Computed values

Compound; Space group; System; Theory; E(ε) − E(0) [meV per atom]; Mean in-plane normal stress in the tension-positive convention [GPa]
Co10NiCu; P3m1; (0001) plane strained biaxially by +1.6%; MACE-MPA-0 (machine-learned potential); 6.710; 5.844